DFT results

* inverse Heusler GaFeMn2(110) surface [F-43m, no. 216], 6.0 Å film: DFT (PBEsol) (remark: doubtful: the cells may be in different spin or electronic states, so their differences needn't come from the stated change) specific surface energy 2.32 J/m²
* orthorhombic Zn2Au2Ti(001) surface [Cmcm, no. 63], 8.6 Å film: PET-OMAD-S (machine-learned potential) specific surface energy 1.39 J/m²
* CaWO4 [I41/a], (101) surface, 9.5 Å film: vdW-DF-C09 (remark: doubtful: it includes the strain energy of another functional's geometry) specific surface energy 0.92 J/m²
* ScAgSe2 [P-3m1], (10-10) surface, 6.7 Å film: MACE-MPA-0 (machine-learned potential) specific surface energy 0.44 J/m²
* monoclinic Mo3Ti4(010) surface [Cm, no. 8], 7.9 Å film: hybrid DFT (HSE06) (remark: doubtful: it includes the strain energy of another functional's geometry) specific surface energy 2.50 J/m²
* Cd4HgTe5 [I-4m2], (100) surface, 9.2 Å film: DFT (r2SCAN) specific surface energy 0.24 J/m²
* tetragonal GaNi4Pt4(100) surface [I4/mmm, no. 139], 7.8 Å film: DFT (r2SCAN) (remark: doubtful) specific surface energy 2.29 J/m²
* SrRh2SiGe [P4/nmm], (110) surface, 4.2 Å film: optB86b-vdW (remark: doubtful: it includes the strain energy of another functional's geometry) specific surface energy 1.30 J/m²
* Y2Te3 [Fddd], (100) surface, 8.6 Å film: DFT (PBEsol) specific surface energy 0.73 J/m²
* tetragonal ZnCo2Si(110) surface [P4/mmm, no. 123], 15.2 Å film: r2SCAN+rVV10 specific surface energy 2.36 J/m²
* monoclinic SnSr2S3(001) surface [C2/c, no. 15], 15.9 Å film: DFT (PBEsol) specific surface energy 0.47 J/m²
* Co2PtNi8 [C2/m], (100) surface, 18.4 Å film: SevenNet-l3i5 (machine-learned potential) specific surface energy 2.61 J/m²
* hexagonal Ti2CSb(10-10) surface [P6_3/mmc, no. 194], 8.3 Å film: hybrid DFT (HSE06) (remark: doubtful: it includes the strain energy of another functional's geometry) specific surface energy 2.32 J/m²
* trigonal Al4Fe3Mn2(10-10) surface [P-3m1, no. 164], 10.6 Å film: PET-OMat-S (machine-learned potential) specific surface energy 2.04 J/m²
* hexagonal Al3IrTa2(10-10) surface [P6_3/mmc, no. 194], 4.4 Å film: r2SCAN+D3(BJ)-ATM+SOC (remark: doubtful: it includes the strain energy of another functional's geometry) specific surface energy 2.45 J/m²
* rhombohedral AlZnSrBa(11-20) surface [R3m, no. 160], 8.9 Å film: r2SCAN+SOC (remark: doubtful: it includes the strain energy of another functional's geometry) specific surface energy 0.59 J/m²
* tetragonal NbTlNa2O4(100) surface [I-42m, no. 121], 14.7 Å film: vdW-DF3-opt1 (remark: doubtful: it includes the strain energy of another functional's geometry) specific surface energy 0.62 J/m²
* Fe6Co [I4/mmm], (110) surface, 7.9 Å film: DFT (r2SCAN) specific surface energy 2.60 J/m²
* Rh2O3(II)-type Ga2O3(010) surface, 7.5 Å film: DFT (r2SCAN) specific surface energy 1.73 J/m²
* hexagonal AlYMg(10-10) surface [P6_3/mmc, no. 194], 8.7 Å film: SOGGA specific surface energy 1.61 J/m²
* tetragonal Al2SiS(110) surface [I-42d, no. 122], 11.7 Å film: WC (remark: doubtful: it includes the strain energy of another functional's geometry) specific surface energy 0.81 J/m²
* La5Ga2 [C2/c], (001) surface, 4.3 Å film: hybrid DFT (HSE06) (remark: doubtful: it includes the strain energy of another functional's geometry) specific surface energy 0.92 J/m²
* TaCuZn2 [P4mm], (110) surface, 7.9 Å film: DFT (PBEsol) specific surface energy 1.94 J/m²
* γ-TeO2 [P212121], (100) surface, 6.4 Å film: MACE-MPA-0 (machine-learned potential) specific surface energy 0.42 J/m²
* hexagonal AlTi4SiC2(11-20) surface [P-6m2, no. 187], 7.6 Å film: PET-OMat-S (machine-learned potential) specific surface energy 2.25 J/m²
* Pt5Cu [C2/m], (100) surface, 5.8 Å film: DFT (PBEsol) specific surface energy 2.14 J/m²
* IrCo2Ni [P-6m2], (11-20) surface, 6.5 Å film: r2SCAN+rVV10 (remark: doubtful: it includes the strain energy of another functional's geometry) specific surface energy 2.84 J/m²
* rhombohedral LaLuO2(11-20) surface [R-3m, no. 166], 5.1 Å film: SevenNet-l3i5 (machine-learned potential) specific surface energy 1.02 J/m²
* cubic LaK2O6At(110) surface [Fm-3m, no. 225], 6.1 Å film: PET-MAD-S 1.6 (machine-learned potential) specific surface energy 0.98 J/m²
* HfPdCuGa [F-43m], (110) surface, 6.6 Å film: hybrid DFT (HSE06) (remark: doubtful: it includes the strain energy of another functional's geometry) specific surface energy 1.68 J/m²
* tetragonal Al4RhRu3(110) surface [P4/mmm, no. 123], 10.5 Å film: DFT (r2SCAN) specific surface energy 2.44 J/m²
* rhombohedral ZnZr2N(11-20) surface [R-3m, no. 166], 4.9 Å film: vdW-DF-cx (remark: doubtful: it includes the strain energy of another functional's geometry) specific surface energy 2.26 J/m²